Formula	Symmetry	Case	Functional	Remark	ΔE_sub [eV]
tetragonal Pt2Si	-	Pt-site Ca (Ca_Pt), on 1 of 16 sublattice sites	DFT (PBEsol)	-	1.89
B1 MgSe	-	Mg-site Mn (Mn_Mg), on 1 of 27 sublattice sites	SCAN	doubtful: it includes the strain energy of another functional's geometry	1.27
Au4Ag	C2/m	Au-site In (In_Au), on 1 of 24 sublattice sites	r2SCAN+D3(BJ)	-	-0.45
Cu2CdGeS3Se	Cm	Cd-site Ag (Ag_Cd), on 1 of 4 sublattice sites	DFT (r2SCAN)	-	1.19